First-principles data

When Al(CH₂CHCH₂)(N(CH₃)₂)2/IrAl(110) (Al/Ir-terminated) is calculated with rev-vdW-DF2, the d(Al_ads–Ir_surf), shortest is 2.43 Å, the minimum Al(ads)-Al(surf) bond distance is 2.90 Å, the d(C_ads–Ir_surf), shortest is 2.30 Å, the d(N_ads–Al_surf), shortest is 2.07 Å, the maximum C–C bond distance in the adsorbate is 1.44 Å and the Al–C bond length in the adsorbate is 2.08 Å. We ran rev-vdW-DF2 on AlH2 adsorbed on Ir(111) (remark: a bond is so stretched that an adsorbate may be little more than its pieces) and found that its d(Al_ads–Ir_surf), shortest is 2.49 Å, its d(H_ads–Ir_surf), shortest is 1.62 Å and its Al–H bond length in the adsorbate is 1.58 Å.